Calculated properties

formula; space group; case; theory; remark; result
nickel (Ni); Fm-3m, #225; under [100] uniaxial tensile stress; DFT-PBEsol; past the first instability in PBEsol; transverse strain ε_[010] under an applied tensile strain of 45% -7.0 %
cadmium monosulfide (CdS); P63mc, #186; wurtzite-type, stretched along [2-1-10] with transverse and shear stresses relaxed to zero; DFT-r2SCAN; -; "transverse strain ε_[0001] under an applied tensile strain of 20% -6.5 %; transverse strain ε_[0001] under an applied tensile strain of 20.6% -6.7 %; transverse strain ε_[0001] under an applied tensile strain of 21.2% -6.9 %"
SnCu3; Pmmn, #59; D0a, b < c < a, uniaxial tension along [001], other stresses relaxed; DFT-r2SCAN; -; "transverse strain ε_[100] under an applied tensile strain of 1% -0.3 %; transverse strain ε_[100] under an applied tensile strain of 2.5% -0.7 %; transverse strain ε_[100] under an applied tensile strain of 5% -1.3 %; transverse strain ε_[100] under an applied tensile strain of 7.5% -1.8 %; transverse strain ε_[100] under an applied tensile strain of 10% -2.4 %; transverse strain ε_[100] under an applied tensile strain of 12.5% -3.0 %"
elemental tantalum (Ta); Im-3m, #229; under [110] uniaxial tensile stress; DFT-r2SCAN; past the first instability in r2SCAN; lateral strain ε_lat normal to the plane containing the load axis and [001] at 7.5% longitudinal tensile strain -0.8 %